Pb2Bi2O2S3 (space group C2/m, monoclinic), temperature: 900, bands: hse06, doping: 19 by Boltzmann transport at a constant relaxation time (r2SCAN's bands fitted to HSE06's, with spin-orbit coupling) → Seebeck coefficient at 900 K and an electron concentration of 10¹⁹ cm⁻³ in the constant relaxation time approximation -420 uV/K, m*_cond (10¹⁹ electrons/cm³, 900 K) 0.46 mₑ, Fermi surface complexity factor at an electron concentration of 10¹⁹ cm⁻³ and 900 K 2.6, doping-optimized n-type power factor at 900 K for a 10 fs scattering time 39.1 μW/(cm K²), maximum n-type power factor along the best axis at 900 K (τ = 10 fs) 80.9 μW/(cm K²), n-type PF_best/PF_worst at 900 K and the optimal doping for the best axis 5.0
Hg2WO4 (space group C2/c), temperature: 900, bands: hse06, doping: 19 by Boltzmann transport at a constant relaxation time (r2SCAN's bands fitted to HSE06's, with spin-orbit coupling) → Seebeck coefficient at 900 K and an electron concentration of 10¹⁹ cm⁻³ in the constant relaxation time approximation -509 uV/K, m*_cond (10¹⁹ electrons/cm³, 900 K) 0.82 mₑ, Fermi surface complexity factor at an electron concentration of 10¹⁹ cm⁻³ and 900 K 3.1, doping-optimized n-type power factor at 900 K for a 10 fs scattering time 55.9 μW/(cm K²), maximum n-type power factor along the best axis at 900 K (τ = 10 fs) 112.5 μW/(cm K²), n-type PF_best/PF_worst at 900 K and the optimal doping for the best axis 6.4
CdBe4Te5 (space group I-4, tetragonal), temperature: 900, bands: hse06, doping: 19 by Boltzmann transport at a constant relaxation time (r2SCAN's bands fitted to HSE06's, with spin-orbit coupling) → Seebeck coefficient at 900 K and an electron concentration of 10¹⁹ cm⁻³ in the constant relaxation time approximation -466 uV/K, m*_cond (10¹⁹ electrons/cm³, 900 K) 0.52 mₑ, Fermi surface complexity factor at an electron concentration of 10¹⁹ cm⁻³ and 900 K 3.7, doping-optimized n-type power factor at 900 K for a 10 fs scattering time 55.1 μW/(cm K²), maximum n-type power factor along the best axis at 900 K (τ = 10 fs) 71.0 μW/(cm K²), n-type PF_best/PF_worst at 900 K and the optimal doping for the best axis 1.6
Y3CuSnSe7 (space group P6_3, hexagonal), temperature: 900, bands: hse06, doping: 19 by Boltzmann transport at a constant relaxation time (r2SCAN's bands fitted to HSE06's, with spin-orbit coupling) → Seebeck coefficient at 900 K and an electron concentration of 10¹⁹ cm⁻³ in the constant relaxation time approximation -444 uV/K, m*_cond (10¹⁹ electrons/cm³, 900 K) 0.72 mₑ, Fermi surface complexity factor at an electron concentration of 10¹⁹ cm⁻³ and 900 K 1.8, doping-optimized n-type power factor at 900 K for a 10 fs scattering time 27.9 μW/(cm K²), maximum n-type power factor along the best axis at 900 K (τ = 10 fs) 69.4 μW/(cm K²), n-type PF_best/PF_worst at 900 K and the optimal doping for the best axis 9.6
cadmium tin diphosphide chalcopyrite, temperature: 900, bands: hse06, doping: 19 by Boltzmann transport at a constant relaxation time (r2SCAN's bands fitted to HSE06's, with spin-orbit coupling) → Seebeck coefficient at 900 K and an electron concentration of 10¹⁹ cm⁻³ in the constant relaxation time approximation -165 uV/K, m*_cond (10¹⁹ electrons/cm³, 900 K) 0.14 mₑ, Fermi surface complexity factor at an electron concentration of 10¹⁹ cm⁻³ and 900 K 0.7, doping-optimized n-type power factor at 900 K for a 10 fs scattering time 6.0 μW/(cm K²), maximum n-type power factor along the best axis at 900 K (τ = 10 fs) 6.0 μW/(cm K²), n-type PF_best/PF_worst at 900 K and the optimal doping for the best axis 1.0
Ag2ZnSnTe4 (space group I-4), temperature: 900, bands: hse06, doping: 19 by Boltzmann transport at a constant relaxation time (r2SCAN's bands fitted to HSE06's, with spin-orbit coupling) → Seebeck coefficient at 900 K and an electron concentration of 10¹⁹ cm⁻³ in the constant relaxation time approximation -321 uV/K, m*_cond (10¹⁹ electrons/cm³, 900 K) 0.31 mₑ, Fermi surface complexity factor at an electron concentration of 10¹⁹ cm⁻³ and 900 K 1.5, doping-optimized n-type power factor at 900 K for a 10 fs scattering time 20.8 μW/(cm K²), maximum n-type power factor along the best axis at 900 K (τ = 10 fs) 28.5 μW/(cm K²), n-type PF_best/PF_worst at 900 K and the optimal doping for the best axis 5.3
CsZnAuSe2 (space group Cmme, orthorhombic), temperature: 900, bands: hse06, doping: 19 by Boltzmann transport at a constant relaxation time (r2SCAN's bands fitted to HSE06's, with spin-orbit coupling) → Seebeck coefficient at 900 K and an electron concentration of 10¹⁹ cm⁻³ in the constant relaxation time approximation -455 uV/K, m*_cond (10¹⁹ electrons/cm³, 900 K) 0.49 mₑ, Fermi surface complexity factor at an electron concentration of 10¹⁹ cm⁻³ and 900 K 3.6, doping-optimized n-type power factor at 900 K for a 10 fs scattering time 59.8 μW/(cm K²), maximum n-type power factor along the best axis at 900 K (τ = 10 fs) 77.2 μW/(cm K²), n-type PF_best/PF_worst at 900 K and the optimal doping for the best axis 2.7
wurtzite-derived Zn3MoN4, temperature: 900, bands: hse06, doping: 19 by Boltzmann transport at a constant relaxation time (r2SCAN's bands fitted to HSE06's, with spin-orbit coupling) → Seebeck coefficient at 900 K and an electron concentration of 10¹⁹ cm⁻³ in the constant relaxation time approximation -611 uV/K, m*_cond (10¹⁹ electrons/cm³, 900 K) 3.11 mₑ, Fermi surface complexity factor at an electron concentration of 10¹⁹ cm⁻³ and 900 K 1.4, doping-optimized n-type power factor at 900 K for a 10 fs scattering time 39.2 μW/(cm K²), maximum n-type power factor along the best axis at 900 K (τ = 10 fs) 79.5 μW/(cm K²), n-type PF_best/PF_worst at 900 K and the optimal doping for the best axis 4.5